First-principles data

We ran r2SCAN ΔSCF on HSE06 geometries on an Al atom (bonded to 4 O at 1.71 to 1.86 Å; 2.3 Å from the defect's centre; 2.8 Å into the amorphous Al2O3 from the interface) at interstitial H (charge +1; 4.0 Å into the amorphous Al2O3 from the interface) in a stack of amorphous SiO$_{2}$ with an amorphous Al$_{2}$O$_{3}$ overlayer (remark: atoms' shifts narrowly missed their lab check; one small model of the interface; the frozen core made Al's shifts 12% off in test molecules) and found that its core-level Al 2p binding-energy shift (relative to the mean line inside the amorphous Al2O3 without the defect) is 1.40 eV.
We ran r2SCAN ΔSCF on HSE06 geometries on an Al atom (bonded to 4 O at 1.81 to 2.04 Å; 1.5 Å from the defect's centre; 1.0 Å into the amorphous Al2O3 from the interface) at an O vacancy (charge 0; 1.0 Å into the amorphous Al2O3 from the interface) in a stack of amorphous Al$_{2}$O$_{3}$ with an amorphous HfO$_{2}$ overlayer (remark: atoms' shifts narrowly missed their lab check; one small model of the interface; the frozen core made Al's shifts 12% off in test molecules) and found that its core-level Al 2p binding-energy shift (relative to the same atom without the defect) is -0.84 eV.
We ran PBEsol ΔSCF on HSE06 geometries on an Al atom (bonded to 4 O at 1.75 to 1.81 Å; 2.1 Å from the defect's centre; 2.0 Å into the amorphous Al2O3 from the interface) at an O vacancy (charge +2; 1.2 Å into the amorphous Al2O3 from the interface) in a stack of amorphous Al$_{2}$O$_{3}$ layer on a bixbyite-structured In$_{2}$O$_{3}$(001) substrate (remark: atoms' shifts narrowly missed their lab check; one small model of the interface; the frozen core made Al's shifts 12% off in test molecules; not converged with the cell's size) and found that its core-level Al 2p binding-energy shift (relative to the same atom without the defect) is 1.03 eV and its initial-state part of the Al 2p shift (relative to the same atom without the defect) is 0.99 eV.
We ran PBEsol ΔSCF on r2SCAN geometries on Al$_{Zn}$–O$_{i}$ in IGZO [P2/m] (Ga and Zn ordered in rows, charge -1, on the O site with 2 Ga at 1.89 to 1.90 Å and 2 Zn at 1.99 to 2.34 Å, atom: Al with 6 O at 1.76 to 2.27 Å, part of the defect) (remark: such values missed their lab check, which had only other elements) and found that its core-level Al 2p binding-energy shift (relative to Al on Ga's site at charge 0) is -1.14 eV.
We ran r2SCAN ΔSCF on HSE06 geometries on an Al atom (bonded to 3 O at 1.79 to 1.86 Å and 1 Al at 2.69 Å; 1.6 Å from the defect's centre; 5.4 Å into the amorphous Al2O3 from the interface) at an O vacancy (charge 0; 5.8 Å into the amorphous Al2O3 from the interface) in a stack of Al$_{2}$O$_{3}$-covered, cation-terminated In$_{0.5}$Ga$_{0.5}$As(001) (remark: atoms' shifts narrowly missed their lab check; one small model of the interface; the alloy is an ordered stand-in; the frozen core made Al's shifts 12% off in test molecules) and found that its core-level Al 2p binding-energy shift (relative to the mean line inside the amorphous Al2O3 without the defect) is -1.17 eV.
When an Al atom (bonded to 4 As at 2.48 Å; 0.7 Å into the In0.5Al0.5As from the interface) in a stack of coherently strained In$_{0.5}$Al$_{0.5}$As on In$_{0.5}$Ga$_{0.5}$As(001) is calculated with r2SCAN ΔSCF on HSE06 geometries (remark: atoms' shifts narrowly missed their lab check; one small model of the interface; the alloy is an ordered stand-in; the frozen core made Al's shifts 12% off in test molecules), the core-level Al 2p binding-energy shift (relative to the mean line inside the In0.5Al0.5As) is -0.04 eV.
When an Al atom (bonded to 5 O at 1.81 to 1.99 Å; 4.9 Å into the amorphous Al2O3 from the interface) in a stack of amorphous In$_{3}$GaZn$_{2}$O$_{8}$ with an amorphous Al$_{2}$O$_{3}$ overlayer is calculated with HSE06 ΔSCF (remark: atoms' shifts narrowly missed their lab check; one small model of the interface; the frozen core made Al's shifts 12% off in test molecules), the core-level Al 2p binding-energy shift (relative to the mean line inside the amorphous Al2O3) is 0.35 eV.
When S$_{N}$–V$_{N}$ in wurtzite aluminum nitride [P6$_{3}$mc] (charge 0, atom: Al with 2 N at 1.89 to 1.90 Å, 1 S at 2.31 Å and 1 Al at 2.54 Å, 1.7 Å from the defect) is calculated with r2SCAN ΔSCF (remark: such values missed their lab check, which had only other elements), the core-level Al 2p binding-energy shift (relative to the perfect crystal) is -0.88 eV, the initial-state part of the Al 2p shift (relative to the perfect crystal) is -0.27 eV and the final-state (screening) part of the Al 2p shift (relative to the perfect crystal) is -0.61 eV.
We ran HSE06 ΔSCF on r2SCAN geometries on H$_{i}$ in rhombohedral lanthanum aluminate [R$\bar{3}$c] (charge -1, atom: Al with 6 O at 1.90 to 1.91 Å, 4.7 Å from the defect) (remark: such values missed their lab check, which had only other elements) and found that its core-level Al 2p binding-energy shift (relative to the perfect crystal) is -0.07 eV.
We ran HSE06 ΔSCF on r2SCAN geometries on Al$_{Si}$–C$_{N}$ in beta-silicon nitride (charge 0, on the N site with 3 Si at 1.73 Å, atom: Al with 3 N at 1.82 Å and 1 C at 1.98 Å, part of the defect) (remark: such values missed their lab check, which had only other elements) and found that its core-level Al 2p binding-energy shift (relative to Al on Si's site at charge -1) is 0.33 eV.
When an Al atom (bonded to 4 O at 1.79 to 1.99 Å and 1 N at 1.99 Å; 1.0 Å into the amorphous Al2SiO5 from the interface at the N face (000-1) of GaN) in a stack of Al$_{2}$SiO$_{5}$/GaN(0001) is calculated with PBEsol ΔSCF on HSE06 geometries (remark: atoms' shifts narrowly missed their lab check; one small model of the interface; the frozen core made Al's shifts 12% off in test molecules), the core-level Al 2p binding-energy shift (relative to the mean line inside the amorphous Al2SiO5) is -0.84 eV, the initial-state part of the Al 2p shift (relative to the mean line inside the amorphous Al2SiO5) is -0.54 eV and the final-state (screening) part of the Al 2p shift (relative to the mean line inside the amorphous Al2SiO5) is -0.30 eV.
We ran r2SCAN ΔSCF on O$_{As}$ in zincblende aluminum arsenide (charge +1, atom: Al with 1 O at 1.93 Å and 3 As at 2.45 to 2.52 Å, 1.9 Å from the defect) (remark: such values missed their lab check, which had only other elements) and found that its core-level Al 2p binding-energy shift (relative to the perfect crystal) is 1.21 eV, its initial-state part of the Al 2p shift (relative to the perfect crystal) is 1.06 eV and its final-state (screening) part of the Al 2p shift (relative to the perfect crystal) is 0.15 eV.
We ran HSE06 ΔSCF on an Al atom (bonded to 4 O at 1.74 to 1.86 Å; 2.3 Å from the defect's centre; 4.1 Å into the amorphous Al2O3 from the interface at the N face (000-1) of Al0.25Ga0.75N) at an O vacancy (charge 0; 3.2 Å into the amorphous Al2O3 from the interface at the N face (000-1) of Al0.25Ga0.75N) in a stack of Al$_{2}$O$_{3}$/Al$_{0.25}$Ga$_{0.75}$N(0001) (remark: atoms' shifts narrowly missed their lab check; one small model of the interface; the glass has partly ordered; the frozen core made Al's shifts 12% off in test molecules; includes this model's interface dipole) and found that its core-level Al 2p binding-energy shift (relative to the mean line inside the Al0.25Ga0.75N without the defect) is 1.06 eV.
We ran PBEsol ΔSCF on HSE06 geometries on an Al atom (bonded to 4 O at 1.81 to 1.97 Å; 1.6 Å from the defect's centre; 2.0 Å into the amorphous Al2O3 from the interface) at an O vacancy (charge 0; 0.3 Å into the amorphous Al2O3 from the interface) in a stack of amorphous Al$_{2}$O$_{3}$ with an amorphous ZrO$_{2}$ overlayer (remark: atoms' shifts narrowly missed their lab check; one small model of the interface; the frozen core made Al's shifts 12% off in test molecules) and found that its core-level Al 2p binding-energy shift (relative to the same atom without the defect) is -0.62 eV, its initial-state part of the Al 2p shift (relative to the same atom without the defect) is 0.08 eV and its final-state (screening) part of the Al 2p shift (relative to the same atom without the defect) is -0.70 eV.
We ran r2SCAN ΔSCF on Al$_{Ti}$–F$_{O}$ in anatase titanium dioxide [I4$_{1}$/amd] (charge 0, atom: Al with 5 O at 1.85 to 1.90 Å and 1 F at 1.91 Å, part of the defect) (remark: such values missed their lab check, which had only other elements) and found that its core-level Al 2p binding-energy shift (relative to Al on Ti's site at charge -1) is 0.24 eV, its initial-state part of the Al 2p shift (relative to Al on Ti's site at charge -1) is 0.17 eV and its final-state (screening) part of the Al 2p shift (relative to Al on Ti's site at charge -1) is 0.07 eV.
We ran PBEsol ΔSCF on HSE06 geometries on an Al atom (bonded to 6 O at 1.77 to 2.09 Å; 5.2 Å into the amorphous Al2O3 from the interface) in a stack of amorphous InGaZn$_{4}$O$_{7}$ with an amorphous Al$_{2}$O$_{3}$ overlayer (remark: atoms' shifts narrowly missed their lab check; one small model of the interface; the frozen core made Al's shifts 12% off in test molecules) and found that its core-level Al 2p binding-energy shift (relative to the mean line inside the amorphous Al2O3) is -0.18 eV, its initial-state part of the Al 2p shift (relative to the mean line inside the amorphous Al2O3) is -0.13 eV and its final-state (screening) part of the Al 2p shift (relative to the mean line inside the amorphous Al2O3) is -0.05 eV.
When an Al atom (bonded to 6 O at 1.85 to 2.10 Å; 6.2 Å into the amorphous Al2O3 from the interface) in a stack of Si(001) with an overlayer of Al$_{2}$O$_{3}$ is calculated with HSE06 ΔSCF (remark: atoms' shifts narrowly missed their lab check; one small model of the interface; the frozen core made Al's shifts 12% off in test molecules), the core-level Al 2p binding-energy shift (relative to the mean line inside the amorphous Al2O3) is -0.24 eV.
We ran HSE06 ΔSCF on r2SCAN geometries on Rh$_{Al}$ in alpha-alumina [R$\bar{3}$c] (charge 0, atom: Al with 6 O at 1.85 to 2.01 Å, 2.6 Å from the defect) (remark: such values missed their lab check, which had only other elements) and found that its core-level Al 2p binding-energy shift (relative to the perfect crystal) is 0.21 eV.
We ran PBEsol ΔSCF on r2SCAN geometries on Al on Hf's site next to Sn on Hf's site in monoclinic HfO2 [P21/c] (charge -3, atom: Al with 6 O at 1.84 to 2.17 Å, part of the defect) (remark: such values missed their lab check, which had only other elements) and found that its core-level Al 2p binding-energy shift (relative to Al on Hf's site at charge -1) is -0.62 eV.
We ran PBEsol ΔSCF on HSE06 geometries on an Al atom (bonded to 3 O at 1.68 to 1.73 Å; 2.0 Å from the defect's centre; 4.6 Å into the amorphous Al2O3 from the interface at the Ga face (0001) of GaN) at an O vacancy (charge +2; 4.8 Å into the amorphous Al2O3 from the interface at the Ga face (0001) of GaN) in a stack of Al$_{2}$O$_{3}$/GaN(0001) (remark: atoms' shifts narrowly missed their lab check; one small model of the interface; the glass has partly ordered; includes a wider rearrangement of the stack; a final state kept from drawing electrons into an empty level; the frozen core made Al's shifts 12% off in test molecules; not converged with the cell's size) and found that its core-level Al 2p binding-energy shift (relative to the same atom without the defect) is 1.69 eV and its initial-state part of the Al 2p shift (relative to the same atom without the defect) is 1.73 eV.
When Al on Zr's site next to F on O's site in HfZrO4 [Pc] (polar orthorhombic phase, Hf and Zr in alternate (001) planes, charge 0, on the O site with 2 Zr at 2.04 to 2.16 Å and 1 Hf at 2.13 Å, atom: Al with 5 O at 1.90 to 1.98 Å and 1 F at 1.98 Å, part of the defect) is calculated with HSE06 ΔSCF on r2SCAN geometries (remark: such values missed their lab check, which had only other elements), the core-level Al 2p binding-energy shift (relative to Al on Hf's site at charge -1) is 0.35 eV.
When an Al atom (bonded to 5 O at 1.81 to 1.93 Å; 3.4 Å into the amorphous Al2O3 from the interface) in a stack of Al$_{2}$O$_{3}$/Ga-terminated GaAs(001) is calculated with HSE06 ΔSCF (remark: atoms' shifts narrowly missed their lab check; one small model of the interface; the frozen core made Al's shifts 12% off in test molecules), the core-level Al 2p binding-energy shift (relative to the mean line inside the amorphous Al2O3) is 0.03 eV.
When an Al atom (bonded to 6 O at 1.83 to 2.06 Å; 2.2 Å into the amorphous Al2O3 from the interface) in a stack of β-phase Ga$_{2}$O$_{3}$($\bar{2}$01) with an amorphous Al$_{2}$O$_{3}$ overlayer is calculated with r2SCAN ΔSCF on HSE06 geometries (remark: atoms' shifts narrowly missed their lab check; one small model of the interface; the glass has partly ordered; the frozen core made Al's shifts 12% off in test molecules), the core-level Al 2p binding-energy shift (relative to the mean line inside the amorphous Al2O3) is -0.23 eV.
When Al$_{Si}$–Sb$_{Si}$ in diamond cubic silicon [Fd$\bar{3}$m] (charge 0, atom: Al with 3 Si at 2.40 Å and 1 Sb at 2.61 Å, part of the defect) is calculated with HSE06 ΔSCF on r2SCAN geometries (remark: such values missed their lab check, which had only other elements; one k-point can split like atoms by about 0.3 eV), the core-level Al 2p binding-energy shift (relative to Al on Si's site at charge -1) is 0.66 eV.
We ran LAK ΔSCF on r2SCAN geometries on an Al atom (bonded to 5 O at 1.76 to 2.00 Å; 2.2 Å from the defect's centre; 4.0 Å into the amorphous Al2O3 from the electrode's outer plane) at an O vacancy (3.9 Å into the amorphous Al2O3 from the electrode's outer plane) in a stack of sandwich of non-crystalline Al$_{2}$O$_{3}$ between TiN(001) slabs (oxygen content raised by 5.2 atoms per nm²) (remark: atoms' shifts narrowly missed their lab check; one small model of the interface; the stack has a lower, rebuilt form; the frozen core made Al's shifts 12% off in test molecules) and found that its core-level Al 2p binding-energy shift (relative to the same atom without the defect) is 0.35 eV.
We ran r2SCAN ΔSCF on Al$_{Sn}$–Ta$_{Sn}$ in rutile tin dioxide [P4$_{2}$/mnm] (charge 0, atom: Al with 6 O at 1.91 to 2.08 Å, part of the defect) (remark: such values missed their lab check, which had only other elements) and found that its core-level Al 2p binding-energy shift (relative to Al on Sn's site at charge -1) is 0.73 eV, its initial-state part of the Al 2p shift (relative to Al on Sn's site at charge -1) is 0.75 eV and its final-state (screening) part of the Al 2p shift (relative to Al on Sn's site at charge -1) is -0.02 eV.
When an Al atom (bonded to 3 N at 1.85 Å; 2.1 Å from the defect's centre; 1.2 Å into the Al0.25Ga0.75N from the interface at the N face (000-1) of GaN) at an N vacancy (charge +1; 0.9 Å into the GaN from the interface at the N face (000-1) of GaN) in a stack of coherently strained Al$_{0.25}$Ga$_{0.75}$N on GaN(0001) is calculated with r2SCAN ΔSCF on HSE06 geometries (remark: atoms' shifts narrowly missed their lab check; one small model of the interface; the alloy is an ordered stand-in; the frozen core made Al's shifts 12% off in test molecules), the core-level Al 2p binding-energy shift (relative to the same atom without the defect) is 0.78 eV.
We ran PBEsol ΔSCF on HSE06 geometries on an Al atom (bonded to 1 H at 1.60 Å and 3 N at 1.91 to 1.92 Å; 0.7 Å into the Al0.25Ga0.75N from the interface at the metal face (0001) of Al0.25Ga0.75N) in a stack of Al$_{0.25}$Ga$_{0.75}$N with Si$_{3}$N$_{4}$ films on its polar faces (remark: atoms' shifts narrowly missed their lab check; one small model of the interface; the frozen core made Al's shifts 12% off in test molecules) and found that its core-level Al 2p binding-energy shift (relative to the mean line inside the Al0.25Ga0.75N) is -0.26 eV, its initial-state part of the Al 2p shift (relative to the mean line inside the Al0.25Ga0.75N) is -0.23 eV and its final-state (screening) part of the Al 2p shift (relative to the mean line inside the Al0.25Ga0.75N) is -0.03 eV.
We ran PBEsol ΔSCF on HSE06+D3(BJ) geometries on an Al atom (bonded to 5 O at 1.84 to 2.03 Å; 5.8 Å into the amorphous Al2O3 from the interface) in a stack of 1L WSe$_{2}$ covered by amorphous Al$_{2}$O$_{3}$ (remark: atoms' shifts narrowly missed their lab check; one small model of the interface; the frozen core made Al's shifts 12% off in test molecules) and found that its core-level Al 2p binding-energy shift (relative to the mean line inside the amorphous Al2O3) is 0.41 eV, its initial-state part of the Al 2p shift (relative to the mean line inside the amorphous Al2O3) is 0.43 eV and its final-state (screening) part of the Al 2p shift (relative to the mean line inside the amorphous Al2O3) is -0.02 eV.
When an Al atom (bonded to 4 O at 1.74 to 1.81 Å; 3.0 Å from the defect's centre; 1.3 Å into the amorphous Al2O3 from the interface) at an O vacancy (charge +2; 2.0 Å into the amorphous Al2O3 from the interface) in a stack of amorphous InGaZnO$_{4}$ with an amorphous Al$_{2}$O$_{3}$ overlayer is calculated with r2SCAN ΔSCF on HSE06 geometries (remark: atoms' shifts narrowly missed their lab check; one small model of the interface; includes a wider rearrangement of the stack; the frozen core made Al's shifts 12% off in test molecules; not converged with the cell's size), the core-level Al 2p binding-energy shift (relative to the same atom without the defect) is 0.64 eV.
When an Al atom (bonded to 3 O at 1.74 to 1.78 Å and 1 Pt at 2.45 Å; 2.1 Å into the amorphous Al2O3 from the electrode's outer plane) in a stack of a-Al$_{2}$O$_{3}$ with Pt(111) top and bottom electrodes is calculated with PBEsol ΔSCF on r2SCAN geometries (remark: atoms' shifts narrowly missed their lab check; one small model of the interface; the shift's zero is unsure by a few tenths of an eV; the frozen core made Al's shifts 12% off in test molecules), the core-level Al 2p binding-energy shift (relative to the mean line 3 to 5.5 Å from the metal in the amorphous Al2O3) is -0.90 eV, the initial-state part of the Al 2p shift (relative to the mean line 3 to 5.5 Å from the metal in the amorphous Al2O3) is -0.32 eV and the final-state (screening) part of the Al 2p shift (relative to the mean line 3 to 5.5 Å from the metal in the amorphous Al2O3) is -0.58 eV.
When an Al atom (bonded to 4 O at 1.81 to 2.23 Å; 1.6 Å from the defect's centre; 3.7 Å into the amorphous Al2O3 from the interface) at an O vacancy (charge 0; 5.2 Å into the amorphous Al2O3 from the interface) in a stack of amorphous Al2O3 on amorphous InGa3Zn2O8 is calculated with HSE06 ΔSCF (remark: atoms' shifts narrowly missed their lab check; one small model of the interface; the frozen core made Al's shifts 12% off in test molecules), the core-level Al 2p binding-energy shift (relative to the same atom without the defect) is -1.11 eV.